{"formula": "dangling bond on an As atom bonded to one Al, one Ga and one In, near the interface of Al2O3 with As-terminated In0.5Ga0.5As(001)", "case": "1.1 Å into the In0.5Ga0.5As from interface 1, the upper As-terminated (001) face of In0.5Ga0.5As against Al2O3, total charge 0, reaction: among the atoms of As-H + HF, a step that breaks As-H, Al-O and F-H and forms As-As, O-Al, O-Al, Al-O, Al-O and H-H", "xc": "hybrid DFT (HSE06)", "remark": "one path at one site in one model; a more direct path may be much lower; an end point may not be fully relaxed; may include a change elsewhere in the stack; not checked against measurements", "transition-state energy ETS referenced to the isolated neutral passivated dangling bond and HF(g) [eV]": 0.55}